DFT results

NiAuTe in F-43m
functional: PET-OMat-S (machine-learned potential)
V/N: 19.5 Å³ per atom

SrSn2Sb2 in R-3m, No. 166
functional: r2SCAN meta-GGA
ΔHf: -0.42 eV per atom